Simulation summary

We ran r2SCAN on Se2Sn2Ta [Fmm2] and found that its 633 nm reflectivity contrast between light polarizations is 27 points.

We ran r2SCAN on rock salt indium(II) telluride and found that its 633 nm reflectivity contrast between light polarizations is 0 points.

We ran r2SCAN on Mo2C8O2NCl4 [Cmmm] and found that its 633 nm reflectivity contrast between light polarizations is 75 points.

We ran r2SCAN on Ca3In4O8 [I4/mmm] and found that its 633 nm reflectivity contrast between light polarizations is 23 points, its mean imaginary relative permittivity ε″ due to interband transitions in the 800–2500 nm range is 1.8, its volume-normalized absorption cross-section of a small spherical particle in water, averaged over λ = 700–1350 nm is 50.6 μm² per μm³ and its volume-normalized absorption cross-section of a small spherical particle in water, averaged over λ = 400–700 nm is 2.9 μm² per μm³.

We ran r2SCAN on HfNb14O33 [P-4m2] and found that its 633 nm reflectivity contrast between light polarizations is 15 points, its mean imaginary relative permittivity ε″ due to interband transitions in the 800–2500 nm range is 2.3, its volume-normalized absorption cross-section of a small spherical particle in water, averaged over λ = 700–1350 nm is 26.6 μm² per μm³ and its volume-normalized absorption cross-section of a small spherical particle in water, averaged over λ = 400–700 nm is 5.0 μm² per μm³.

We ran r2SCAN on rock salt lutetium monotelluride [Fm-3m] and found that its 633 nm reflectivity contrast between light polarizations is 0 points.

When La2O2Te5 [Cmcm] is calculated with r2SCAN, the 633 nm reflectivity contrast between light polarizations is 74 points.

We ran r2SCAN+rVV10 on Cu5Rb3Se5 [P4/nmm] and found that its 633 nm reflectivity contrast between light polarizations is 3 points.

When YW2O6 [Pmc21] is calculated with r2SCAN, the 633 nm reflectivity contrast between light polarizations is 16 points, the mean imaginary relative permittivity ε″ due to interband transitions in the 800–2500 nm range is 21.5, the volume-normalized absorption cross-section of a small spherical particle in water, averaged over λ = 700–1350 nm is 4.9 μm² per μm³ and the volume-normalized absorption cross-section of a small spherical particle in water, averaged over λ = 400–700 nm is 50.7 μm² per μm³.

When SrY5P2S4 [P-3m1] is calculated with r2SCAN, the 633 nm reflectivity contrast between light polarizations is 18 points, the mean imaginary relative permittivity ε″ due to interband transitions in the 800–2500 nm range is 14.9, the volume-normalized absorption cross-section of a small spherical particle in water, averaged over λ = 700–1350 nm is 35.2 μm² per μm³ and the volume-normalized absorption cross-section of a small spherical particle in water, averaged over λ = 400–700 nm is 10.5 μm² per μm³.

When NbO2 (niobium(IV) oxide) [I41/amd] is calculated with r2SCAN, the 633 nm reflectivity contrast between light polarizations is 44 points, the mean imaginary relative permittivity ε″ due to interband transitions in the 800–2500 nm range is 1.6, the volume-normalized absorption cross-section of a small spherical particle in water, averaged over λ = 700–1350 nm is 3.4 μm² per μm³ and the volume-normalized absorption cross-section of a small spherical particle in water, averaged over λ = 400–700 nm is 43.1 μm² per μm³.

We ran r2SCAN+rVV10 on Y2MnTe7 [Cmcm] and found that its 633 nm reflectivity contrast between light polarizations is 44 points.

We ran PBEsol on Cu5Li2S5 [C2] (wavelength: 633, thickness: 10) and found that its 633 nm reflectivity contrast between light polarizations is 6 points, its volume-normalized absorption cross-section of a small spherical particle in water, averaged over λ = 400–700 nm is 8.9 μm² per μm³, its volume-normalized absorption cross-section of a small spherical particle in water, averaged over λ = 700–1350 nm is 40.6 μm² per μm³ and its mean imaginary relative permittivity ε″ due to interband transitions in the 800–2500 nm range is 5.2.

We ran PBEsol on AlBiLaO4Sr2 [P4/nmm] (wavelength: 633, thickness: 10) and found that its 633 nm reflectivity contrast between light polarizations is 22 points, its volume-normalized absorption cross-section of a small spherical particle in water, averaged over λ = 400–700 nm is 5.2 μm² per μm³, its volume-normalized absorption cross-section of a small spherical particle in water, averaged over λ = 700–1350 nm is 27.4 μm² per μm³ and its mean imaginary relative permittivity ε″ due to interband transitions in the 800–2500 nm range is 0.2.

When LiNO3Sc3 [Pm-3m] (wavelength: 633, thickness: 10) is calculated with PBEsol, the 633 nm reflectivity contrast between light polarizations is 0 points, the volume-normalized absorption cross-section of a small spherical particle in water, averaged over λ = 400–700 nm is 14.0 μm² per μm³, the volume-normalized absorption cross-section of a small spherical particle in water, averaged over λ = 700–1350 nm is 35.3 μm² per μm³ and the mean imaginary relative permittivity ε″ due to interband transitions in the 800–2500 nm range is 1.3.

When LiN8Ti6 [Fm-3m] is calculated with r2SCAN, the 633 nm reflectivity contrast between light polarizations is 0 points, the mean imaginary relative permittivity ε″ due to interband transitions in the 800–2500 nm range is 2.0, the volume-normalized absorption cross-section of a small spherical particle in water, averaged over λ = 700–1350 nm is 12.0 μm² per μm³ and the volume-normalized absorption cross-section of a small spherical particle in water, averaged over λ = 400–700 nm is 11.5 μm² per μm³.

We ran r2SCAN+rVV10 on AsHo3SSe [Imm2] and found that its 633 nm reflectivity contrast between light polarizations is 6 points and its red-green coordinate a* minus yellow-blue coordinate b* is 44.

When Cu3Te4Zn [I-42m] is calculated with r2SCAN+rVV10, the 633 nm reflectivity contrast between light polarizations is 2 points.

When perovskite CaNbO3 is calculated with r2SCAN, the 633 nm reflectivity contrast between light polarizations is 35 points, the mean imaginary relative permittivity ε″ due to interband transitions in the 800–2500 nm range is 1.9, the volume-normalized absorption cross-section of a small spherical particle in water, averaged over λ = 700–1350 nm is 44.4 μm² per μm³ and the volume-normalized absorption cross-section of a small spherical particle in water, averaged over λ = 400–700 nm is 6.9 μm² per μm³.

When F2NSc2 [P-3m1] is calculated with r2SCAN, the 633 nm reflectivity contrast between light polarizations is 45 points, the mean imaginary relative permittivity ε″ due to interband transitions in the 800–2500 nm range is 0.2, the volume-normalized absorption cross-section of a small spherical particle in water, averaged over λ = 700–1350 nm is 28.5 μm² per μm³ and the volume-normalized absorption cross-section of a small spherical particle in water, averaged over λ = 400–700 nm is 23.6 μm² per μm³.

We ran r2SCAN+rVV10 on InGaHf2N2Cl2 [P-3] (wavelength: 633, thickness: 10) and found that its 633 nm reflectivity contrast between light polarizations is 49 points.

When Hg4Nb3O10Sr2 [Cmmm] is calculated with r2SCAN+rVV10, the 633 nm reflectivity contrast between light polarizations is 33 points.

We ran r2SCAN on BaCu2LaO6 [Fm-3m] and found that its 633 nm reflectivity contrast between light polarizations is 0 points, its mean imaginary relative permittivity ε″ due to interband transitions in the 800–2500 nm range is 15.8, its volume-normalized absorption cross-section of a small spherical particle in water, averaged over λ = 700–1350 nm is 9.3 μm² per μm³ and its volume-normalized absorption cross-section of a small spherical particle in water, averaged over λ = 400–700 nm is 64.0 μm² per μm³.

When MgCuSn [F-43m] is calculated with r2SCAN, the 633 nm reflectivity contrast between light polarizations is 0 points, the mean imaginary relative permittivity ε″ due to interband transitions in the 800–2500 nm range is 12.1, the volume-normalized absorption cross-section of a small spherical particle in water, averaged over λ = 700–1350 nm is 4.0 μm² per μm³ and the volume-normalized absorption cross-section of a small spherical particle in water, averaged over λ = 400–700 nm is 18.3 μm² per μm³.

We ran r2SCAN on N8Sc3TaZr3 [P2/m] and found that its 633 nm reflectivity contrast between light polarizations is 6 points.

We ran r2SCAN+rVV10 on Rb11Ag3O5 [R3m] and found that its 633 nm reflectivity contrast between light polarizations is 11 points.

We ran r2SCAN on Mg4Cu4Sn3Ge [P-43m] and found that its 633 nm reflectivity contrast between light polarizations is 0 points and its red-green coordinate a* minus yellow-blue coordinate b* is 65.

When Li2MgGa [F-43m] (wavelength: 633, thickness: 10) is calculated with PBEsol, the 633 nm reflectivity contrast between light polarizations is 0 points.

When Cu2P8S7Y16 [P-3m1] is calculated with r2SCAN, the 633 nm reflectivity contrast between light polarizations is 1 points, the mean imaginary relative permittivity ε″ due to interband transitions in the 800–2500 nm range is 7.1, the volume-normalized absorption cross-section of a small spherical particle in water, averaged over λ = 700–1350 nm is 25.2 μm² per μm³ and the volume-normalized absorption cross-section of a small spherical particle in water, averaged over λ = 400–700 nm is 13.3 μm² per μm³.

When L10 CuNi [P4/mmm] is calculated with r2SCAN, the 633 nm reflectivity contrast between light polarizations is 0 points and the red-green coordinate a* minus yellow-blue coordinate b* is -2.0.

We ran r2SCAN on La3AlO5 [P4/mmm] and found that its 633 nm reflectivity contrast between light polarizations is 2 points, its mean imaginary relative permittivity ε″ due to interband transitions in the 800–2500 nm range is 3.8, its volume-normalized absorption cross-section of a small spherical particle in water, averaged over λ = 700–1350 nm is 16.8 μm² per μm³ and its volume-normalized absorption cross-section of a small spherical particle in water, averaged over λ = 400–700 nm is 29.2 μm² per μm³.

We ran r2SCAN on BaSr2Hf6N9 [P-31m] and found that its 633 nm reflectivity contrast between light polarizations is 23 points, its mean imaginary relative permittivity ε″ due to interband transitions in the 800–2500 nm range is 1.8, its volume-normalized absorption cross-section of a small spherical particle in water, averaged over λ = 700–1350 nm is 33.1 μm² per μm³ and its volume-normalized absorption cross-section of a small spherical particle in water, averaged over λ = 400–700 nm is 8.1 μm² per μm³.